Computed values

AFQMC on cohesion (against r²SCAN) gives ordered Mg₀.₇₅Zn₀.₂₅S in P-43m, No. 215 an auxiliary-field quantum Monte Carlo correction to the cohesive energy of 0.01 eV atom⁻¹.

AFQMC on cohesion (against r²SCAN) predicts that Si(CN2)2 in Pn-3m has an auxiliary-field quantum Monte Carlo correction to the cohesive energy of -0.09 eV atom⁻¹.

AFQMC on cohesion (against r²SCAN+rVV10) predicts that BiSc(BO₃)₂ in R-3, No. 148 has an auxiliary-field quantum Monte Carlo correction to the cohesive energy of -0.15 eV atom⁻¹.

AFQMC on cohesion (against r²SCAN) predicts that kyawthuite (bismuth antimonate) in C2/c, No. 15 has an auxiliary-field quantum Monte Carlo correction to the cohesive energy of 0.02 eV atom⁻¹.

AFQMC on cohesion (against r²SCAN) gives rock-salt muriate of potash an auxiliary-field quantum Monte Carlo correction to the cohesive energy of 0.07 eV atom⁻¹.

AFQMC on cohesion (against r²SCAN) predicts that AlSI in Pca2₁, No. 29 has an auxiliary-field quantum Monte Carlo correction to the cohesive energy of 0.12 eV atom⁻¹.

AFQMC on cohesion (against r²SCAN) predicts that NaGaP in C2/m, No. 12 has an auxiliary-field quantum Monte Carlo correction to the cohesive energy of 0.06 eV atom⁻¹.

AFQMC on cohesion (against r²SCAN) predicts that half-Heusler LiMgSb has an auxiliary-field quantum Monte Carlo correction to the cohesive energy of 0.10 eV atom⁻¹.

AFQMC on cohesion (against r²SCAN) predicts that BeSiAsP in Cc has an auxiliary-field quantum Monte Carlo correction to the cohesive energy of 0.01 eV atom⁻¹.

AFQMC on cohesion (against r²SCAN) predicts that Be₂PN₃ in Cmc2₁, No. 36 has an auxiliary-field quantum Monte Carlo correction to the cohesive energy of -0.02 eV atom⁻¹.

AFQMC on cohesion (against r²SCAN) predicts that Li₂Mg₃Si₂ in R3m, No. 160 has an auxiliary-field quantum Monte Carlo correction to the cohesive energy of -0.01 eV atom⁻¹.

AFQMC on cohesion (against r²SCAN) gives Li4ZnN2 in Immm an auxiliary-field quantum Monte Carlo correction to the cohesive energy of 0.01 eV atom⁻¹.

AFQMC on cohesion (against r²SCAN) gives chalcopyrite ZGP in I-42d, No. 122 an auxiliary-field quantum Monte Carlo correction to the cohesive energy of 0.06 eV atom⁻¹.

AFQMC on cohesion (against r²SCAN) predicts that CaBe₂N₂ in I4/mcm, No. 140 has an auxiliary-field quantum Monte Carlo correction to the cohesive energy of -0.16 eV atom⁻¹.

AFQMC on cohesion (against r²SCAN) predicts that SrCd2P2 in P-3m1 has an auxiliary-field quantum Monte Carlo correction to the cohesive energy of -0.07 eV atom⁻¹.

AFQMC on cohesion (against r²SCAN+rVV10) gives K₂TeBr₄ in I4/mmm, No. 139 an auxiliary-field quantum Monte Carlo correction to the cohesive energy of -0.05 eV atom⁻¹.

AFQMC on cohesion (against r²SCAN) gives SrSiF₆ (strontium fluorosilicate) in R-3m, No. 166 an auxiliary-field quantum Monte Carlo correction to the cohesive energy of -0.03 eV atom⁻¹.

AFQMC on cohesion (against r²SCAN) predicts that scheelite zirconium orthogermanate has an auxiliary-field quantum Monte Carlo correction to the cohesive energy of 0.10 eV atom⁻¹.

AFQMC on cohesion (against r²SCAN) predicts that Mg2BeN2 in I4/mmm has an auxiliary-field quantum Monte Carlo correction to the cohesive energy of -0.09 eV atom⁻¹.

AFQMC on cohesion (against r²SCAN) gives LiBeSb in P6₃mc, No. 186 an auxiliary-field quantum Monte Carlo correction to the cohesive energy of 0.07 eV atom⁻¹.

AFQMC on cohesion (against r²SCAN) predicts that MgSiAsP in I2₁2₁2₁, No. 24 has an auxiliary-field quantum Monte Carlo correction to the cohesive energy of 0.02 eV atom⁻¹.

AFQMC on cohesion (against r²SCAN+rVV10) gives zinc-blende beryllium telluride an auxiliary-field quantum Monte Carlo correction to the cohesive energy of -0.16 eV atom⁻¹.

AFQMC on cohesion (against r²SCAN) predicts that CdCN2 in R-3m has an auxiliary-field quantum Monte Carlo correction to the cohesive energy of -0.07 eV atom⁻¹.

AFQMC on cohesion (against r²SCAN) predicts that calcite-type InBO3 in R-3c has an auxiliary-field quantum Monte Carlo correction to the cohesive energy of -0.01 eV atom⁻¹.

AFQMC on cohesion (against r²SCAN) predicts that AlSbO₄ (aluminium antimonate) in I-4, No. 82 has an auxiliary-field quantum Monte Carlo correction to the cohesive energy of 0.00 eV atom⁻¹.

AFQMC on cohesion (against r²SCAN) predicts that Ca2InSbO6 in R3 has an auxiliary-field quantum Monte Carlo correction to the cohesive energy of -0.07 eV atom⁻¹.

AFQMC on cohesion (against r²SCAN) predicts that KBiO₂ in C2/c, No. 15 has an auxiliary-field quantum Monte Carlo correction to the cohesive energy of 0.04 eV atom⁻¹.

AFQMC on cohesion (against r²SCAN) predicts that Ba₃Y₂O₅F₂ in I4/mmm, No. 139 has an auxiliary-field quantum Monte Carlo correction to the cohesive energy of -0.04 eV atom⁻¹.

AFQMC on cohesion (against r²SCAN) gives Ge₃P₄ in P-43m, No. 215 an auxiliary-field quantum Monte Carlo correction to the cohesive energy of 0.11 eV atom⁻¹.

AFQMC on cohesion (against r²SCAN+rVV10) predicts that cubic barium difluoride in Fm-3m, No. 225 has an auxiliary-field quantum Monte Carlo correction to the cohesive energy of -0.20 eV atom⁻¹.

AFQMC on cohesion (against r²SCAN) predicts that Li2Cd2O3 in C2/m has an auxiliary-field quantum Monte Carlo correction to the cohesive energy of 0.00 eV atom⁻¹.

AFQMC on cohesion (against r²SCAN+rVV10) gives RbK₂Au₃P₂ in R-3m, No. 166 an auxiliary-field quantum Monte Carlo correction to the cohesive energy of -0.20 eV atom⁻¹.